SiC7 in P-43m by GGA-PBEsol => shear modulus (Hill average) 341.4 GPa, Young's modulus (Hill average) 773.1 GPa, energy of mixing from C and Si in the Fd-3m structure 433.6 meV/atom, Poisson's ratio (Hill average) 0.132, Vickers hardness (empirical estimate) 51.55 GPa, longitudinal speed of sound in a polycrystal 15.34 km/s
CdCoO2 in R-3m by MACE-MPA-0 (machine-learned potential) => shear modulus (Hill average) 61.95 GPa, Young's modulus (Hill average) 163.8 GPa, elastic constant C11 226.2 GPa, elastic constant C12 109.0 GPa, elastic constant C13 109.8 GPa, elastic constant C33 273.6 GPa
Mo3Ni2 in #12 by EAM (force field) => shear modulus (Hill average) 76.08 GPa, Young's modulus (Hill average) 196.6 GPa, highest zone-centre vibration of the computed cell 268.2 cm⁻¹, Poisson's ratio (Hill average) 0.292, longitudinal speed of sound in a polycrystal 5.246 km/s, transverse speed of sound in a polycrystal 2.844 km/s
Au6Cu in #166 by PET-MAD-S 1.6 (machine-learned potential) => shear modulus (Hill average) 23.82 GPa, Young's modulus (Hill average) 67.11 GPa, elastic constant C11 159.0 GPa, elastic constant C12 109.0 GPa, elastic constant C13 101.7 GPa, elastic constant C33 160.6 GPa
NiPt3GeSi3 in #6 by PET-OMat-S (machine-learned potential) => shear modulus (Hill average) 59.17 GPa, Young's modulus (Hill average) 157.9 GPa, highest zone-centre vibration of the computed cell 413.5 cm⁻¹, energy of mixing from Ni4GeSi3 and Pt4GeSi3 in the Pm structure 4.609 meV/atom
In6P2As2BiSb in #5 by SevenNet-0 (machine-learned potential) => shear modulus (Hill average) 13.39 GPa, Young's modulus (Hill average) 36.23 GPa, highest zone-centre vibration of the computed cell 273.7 cm⁻¹, energy of mixing from In3PAsSb and In3PAsBi in the Imm2 structure 2.189 meV/atom
MoSi3C4 in #156 by MACE-MPA-0 (machine-learned potential) => shear modulus (Hill average) 116.7 GPa, Young's modulus (Hill average) 290.5 GPa, elastic constant C11 360.7 GPa, elastic constant C12 99.86 GPa, elastic constant C13 100.1 GPa, elastic constant C33 388.4 GPa
Sc3Al2InN6 in #8 by PET-MAD-S 1.6+D3(BJ) (machine-learned potential) => shear modulus (Hill average) 123.7 GPa, Young's modulus (Hill average) 304.7 GPa, highest zone-centre vibration of the computed cell 760.3 cm⁻¹, energy of mixing from ScInN2 and ScAlN2 in the Cm structure 66.15 meV/atom, Poisson's ratio (Hill average) 0.232, longitudinal speed of sound in a polycrystal 8.325 km/s
ZrW3O8 in #1 by PET-OMat-S (machine-learned potential) (remark: doubtful: it relaxed to a cell whose proportions differ from the given one's by over 8%) => shear modulus (Hill average) 94.82 GPa, Young's modulus (Hill average) 248.2 GPa, highest zone-centre vibration of the computed cell 698.5 cm⁻¹, Poisson's ratio (Hill average) 0.309, longitudinal speed of sound in a polycrystal 6.132 km/s, transverse speed of sound in a polycrystal 3.227 km/s
WMo2AlN4 in #8 by PET-OMat-S (machine-learned potential) => shear modulus (Hill average) 53.45 GPa, Young's modulus (Hill average) 132.6 GPa
SrInCdSb2 in P3m1 by MACE-MPA-0 (machine-learned potential) => shear modulus (Hill average) 10.87 GPa, Young's modulus (Hill average) 29.27 GPa, elastic constant C11 45.29 GPa, elastic constant C12 32.35 GPa, elastic constant C13 22.15 GPa, elastic constant C33 43.41 GPa
Nb2As3P in #8 by PET-OMAD-S (machine-learned potential) => shear modulus (Hill average) 72.80 GPa, Young's modulus (Hill average) 183.8 GPa, Poisson's ratio (Hill average) 0.262, longitudinal speed of sound in a polycrystal 5.652 km/s, transverse speed of sound in a polycrystal 3.209 km/s, elastic Debye temperature 410.8 K
V3RuCo2Si3 in #44 by MACE-MPA-0 (machine-learned potential) => shear modulus (Hill average) 31.55 GPa, Young's modulus (Hill average) 87.91 GPa
ZrTi3O8 in #21 by rigid-ion Morse (force field) => shear modulus (Hill average) 58.38 GPa, Young's modulus (Hill average) 158.8 GPa, energy of mixing from TiO2 and ZrO2 in the I41/amd structure 12.62 meV/atom, Poisson's ratio (Hill average) 0.361, longitudinal speed of sound in a polycrystal 8.049 km/s, transverse speed of sound in a polycrystal 3.758 km/s
W3GeSi5 in #42 by PET-OMAD-S (machine-learned potential) => shear modulus (Hill average) 163.9 GPa, Young's modulus (Hill average) 390.4 GPa
Ti3HfCN3 in #160 by PET-OMat-S (machine-learned potential) => shear modulus (Hill average) 160.1 GPa, Young's modulus (Hill average) 397.3 GPa, elastic constant C11 464.1 GPa, elastic constant C12 147.4 GPa, elastic constant C13 156.3 GPa, elastic constant C33 448.9 GPa